DFT results

r2SCAN meta-GGA gives Nb14FePt [P4/mmm] a ρ × λ (worst axis) of 9.04 ×10⁻¹⁶ Ω m² and a spin polarization of the current of -14 %.
r²SCAN+rVV10 gives In3GaBi2 [Pmc21] an unscreened Drude plasma frequency ħω_p of 5.29 eV, a smallest principal Drude plasma energy ħω_p of 4.74 eV, an energy of the lowest plasmon mode of 11.85 eV, a plasmonic figure of merit −ε′/ε″ at 633 nm of 0.81, a fraction of incident sunlight absorbed by an opaque specimen of 23 % and a visible light transmittance of a 10 nm film of 13 %.
r²SCAN+rVV10 predicts that Cs2S [Pnma] has a zz component of the S electric-field-gradient tensor in its principal axis system of 0.80 ×10²¹ V/m², an EFG asymmetry parameter η at the S site of 0.66, an absolute value of the nuclear quadrupole coupling constant of sulfur of 1.34 MHz and a highest nuclear quadrupole resonance frequency of sulfur of 0.718 MHz.
r2SCAN meta-GGA gives Ca2Ni3Sn5 [Ibam] a Fermi-level density of states g(EF) in the presence of SOC of 0.38 per eV per atom.
r2SCAN meta-GGA gives Ca3Tm2UN6 [C2/m] a VB1–VB2 splitting of 0.01 eV.
r2SCAN meta-GGA predicts that ZnGaAl5 [P4/mmm] has a volume-normalized absorption cross section of a small nanosphere in water (400–700 nm) of 4.4 μm²/μm³ and a volume-normalized absorption cross section of a small nanosphere in water (700–1350 nm) of 1.4 μm²/μm³.
r²SCAN+rVV10 gives Ba2InSbP [P2_1/m] a B0 of 30 GPa.
r2SCAN meta-GGA gives Li3AmP2 [P-3m1] an average volume per atom of 17 Å^3/atom.
r2SCAN meta-GGA gives Pb2CdPtO6 [Cmmm] a ρ × λ (worst axis) of 183 ×10⁻¹⁶ Ω m² and a spin polarization of the current of -40 %.
r2SCAN meta-GGA gives AgWAsO6 [P-31c] a minimum arsenic–oxygen bond distance d_min of 1.84 Å, a minimum tungsten–oxygen bond distance d_min of 1.93 Å and a minimum silver–oxygen bond distance d_min of 2.47 Å.
r²SCAN+rVV10 predicts that TlPbLaBr6 [P-31c] has a n(Tl 6s) per atom summed over filled states of 2.0, an occupied Tl 6s band centre relative to the VBM of -3.42 eV, a n(Tl 6p) per atom summed over filled states of 0.8, a n(Pb 6s) per atom summed over filled states of 2.0, an occupied Pb 6s band centre relative to the VBM of -6.48 eV and a n(Pb 6p) per atom summed over filled states of 1.4.
r²SCAN+rVV10 shifted to the HSE06 gap gives C10H12O4 [P2_1] a refractive index at 589 nm at 51° to the c axis of 1.58, a refractive index n along [010] at λ = 589 nm of 1.60 and an index of refraction at 589 nm along a principal axis tilted 33° from a of 1.66.